hydroxylated m-HfO₂(1̄11) with terminal and bridging OH coverages of 2.3 and 2.3 nm⁻², O atom (bonded to C and Hf, and to Hf of the surface; one of 2 alike) of intact adsorbed Hf(OMe)4, adsorbed at an areal density of 0.76/nm² by HSE06 ΔSCF on r2SCAN+rVV10 geometries (remark: its lab check passed, but had no case like this; a bond of the surface opens) → O 1s BE (vs. E_vac of the adsorbate-free surface, one-point calibration to experiment) 536.50 eV, O 1s core-level shift with respect to the substrate line 1.30 eV
bare, unpassivated amorphous Al₂O₃, surface O atom (bonded to 2 Al; 3.7 Å below the adsorbate-free surface's top heavy atom) beside reacted H2O (split into OH (on Al) and H (on O)), adsorbed at an areal density of 0.90/nm² by PBEsol ΔSCF on r2SCAN+rVV10 geometries (remark: one small patch, and a learned potential made the glass; other products may be lower) → O 1s BE (vs. E_vac of the adsorbate-free surface, one-point calibration to experiment) 535.62 eV, O 1s core-level shift with respect to the substrate line -1.27 eV
α-cristobalite SiO2(101) with 4.9 single silanols per nm², O atom (bonded to C and Hf; one of 4 alike) of intact adsorbed Hf(OiPr)4, coverage 0.61 per nm² by HSE06 ΔSCF on r2SCAN+rVV10 geometries (remark: its lab check passed, but had no case like this; at best metastable, as a reacted form is lower) → O 1s BE (vs. E_vac of the adsorbate-free surface, one-point calibration to experiment) 536.17 eV, O 1s core-level shift with respect to the substrate line -1.78 eV
clean (110) surface of tungsten, O atom (in C8H10O2Ru; bonded to C, and to W of the surface) of reacted tricarbonyl(2,3-dimethylbutadiene)ruthenium (split into C8H10O2Ru (on W) and CO (on W)), adsorbed at an areal density of 0.88/nm² by RPBE ΔSCF on r2SCAN+rVV10 geometries (remark: its lab check passed, but had no case like this; other products may be lower) → BE(O 1s) relative to the Fermi edge with single-line experimental calibration 530.83 eV
hydroxylated m-ZrO₂(1̄11) at a bridging OH coverage of 4.5 nm⁻², surface O atom (bonded to 3 Zr, and to Hf of the adsorbate; 1.2 Å below the adsorbate-free surface's top heavy atom) beside the adsorbed product of the step O-HfCl3* + H2O → O-HfCl2(OH)* + HCl (earlier: HfCl4 binds at O-H and loses Cl as HCl), adsorbed at an areal density of 0.75/nm² by PBEsol ΔSCF on r2SCAN+rVV10 geometries (remark: its lab check passed, but had no case like this; the product may have lower forms) → O 1s BE (vs. E_vac of the adsorbate-free surface, one-point calibration to experiment) 534.67 eV, O 1s core-level shift with respect to the substrate line -0.16 eV
monoclinic HfO2(001) between TiN(111) electrodes, O atom (bonded to 2 Hf at 2.11 to 2.36 Å and 3 Ti at 2.12 to 2.38 Å; 1.4 Å outside the electrode's outer plane) in a stack by r2SCAN ΔSCF (remark: atoms' shifts narrowly missed their lab check; one small model of the interface; the oxide's binding energies are probably too high) → O 1s XPS peak position in binding energy (E_F = 0, calibrated to one measured peak) 531.66 eV
Si(100)-(2×1) with the dangling bond of every dimer atom saturated by one F, O atom (bonded to Mo, and to Si of the surface) of intact adsorbed MoO2Cl2, adsorbed at an areal density of 0.85/nm² by HSE06 ΔSCF on r2SCAN+rVV10 geometries (remark: its lab check passed, but had no case like this; a bond of the surface opens; less sure, as electrons probably drifted into a level that the hole pulls down) → O 1s BE (vs. E_vac of the adsorbate-free surface, one-point calibration to experiment) 536.85 eV
Ru(0001), with a quarter layer of O in hcp hollows (2×2), surface O atom (bonded to Ru, and to Si of the adsorbate; 0.9 Å above the adsorbate-free surface's top heavy atom) beside reacted SiBr4 (split into Br2Si (on O and Ru) and 2 × Br (on Ru)), coverage 0.99 per nm² by r2SCAN ΔSCF on r2SCAN+rVV10 geometries (remark: its lab check passed, but had no case like this; other products may be lower) → BE(O 1s) relative to the Fermi edge with single-line experimental calibration 529.16 eV
OH-terminated amorphous InGaZnO₄ (6.9 OH nm⁻²), surface O atom (bonded to 2 Zn, and to Al of the adsorbate; 0.2 Å below the adsorbate-free surface's top heavy atom) beside the adsorbed product of the step O-AlCl2* + H2O → O-AlCl(OH)* + HCl (earlier: AlCl3 monomer binds at O-H and loses Cl as HCl), adsorbed at an areal density of 0.86/nm² by PBEsol ΔSCF on r2SCAN+rVV10 geometries (remark: its lab check passed, but had no case like this; one small patch, and a learned potential made the glass; the surface is metastable, as it has a lower form; the product may have lower forms) → O 1s BE (vs. E_vac of the adsorbate-free surface, one-point calibration to experiment) 534.91 eV, O 1s core-level shift with respect to the substrate line 0.26 eV
amorphous Si₃N₄ slab terminated by NH₂ (4.3 nm⁻²) and NH (4.3 nm⁻²), O atom (in CH3O3S; bonded to S; one of 2 alike) of reacted MeSO3H (split into CH3O3S (on Si) and H (on N)), adsorbed at an areal density of 0.86/nm² by r2SCAN ΔSCF on r2SCAN+rVV10 geometries (remark: its lab check passed, but had no case like this; one small patch, and a learned potential made the glass; the surface is metastable, as it has a lower form; other products may be lower) → O 1s BE (vs. E_vac of the adsorbate-free surface, one-point calibration to experiment) 536.68 eV
Mo(110) with half a monolayer of O adsorbed at three-fold hollows in a (2×1) pattern, surface O atom (bonded to 3 Mo, and to Hf of the adsorbate; 0.1 Å above the adsorbate-free surface's top heavy atom; one of 2 alike) beside reacted Hf(NMe2)4 (split into C6H18HfN3 (on Mo and O) and C2H6N (on Mo)), adsorbed at an areal density of 0.89/nm² by RPBE ΔSCF on r2SCAN+rVV10 geometries (remark: its lab check passed, but had no case like this; other products may be lower) → BE(O 1s) relative to the Fermi edge with single-line experimental calibration 530.76 eV
gaseous pentacarbonyliron (Fe(CO)5), O atom (bonded to C; the lower in binding energy of 2 such; one of 3 alike), isolated molecule by r2SCAN ΔSCF on r2SCAN+rVV10 geometries → O 1s photoelectron peak position on a vacuum-referenced binding-energy scale calibrated with one experimental line 539.90 eV, O 1s XPS peak shift in binding energy, referenced to O with 2 bonded H neighbours in H₂O vapour 0.00 eV, initial-state component of the O 1s binding energy shift with respect to O coordinated by 2 H atoms in gaseous H₂O 2.37 eV, O 1s BE shift due to final-state effects, referenced to O with 2 bonded H neighbors in H₂O vapor -2.37 eV
clean (111) surface of copper, O atom (in OH; bonded to H, and to 3 Cu of the surface) of reacted H2O2 (split into 2 × OH (on Cu)), adsorbed at an areal density of 1.14/nm² by PBEsol ΔSCF on r2SCAN+rVV10 geometries (remark: other products may be lower) → BE(O 1s) relative to the Fermi edge with single-line experimental calibration 531.29 eV
bare Rh(111), O atom (in ClMoO2; bonded to Mo, and to Rh of the surface; one of 2 alike) of the adsorbed product of the step MoO2Cl2 → MoO2Cl* + Cl*, coverage 1.01 per nm² by PBEsol ΔSCF on r2SCAN+rVV10 geometries (remark: its lab check passed, but had no case like this; the product may have lower forms) → BE(O 1s) relative to the Fermi edge with single-line experimental calibration 530.12 eV